Calculated properties

Task: estimate the PET-OMAD-S (machine-learned potential) result for Al3BN2P2 in #115.
Answer: mean atomic volume 12.8 Å³/atom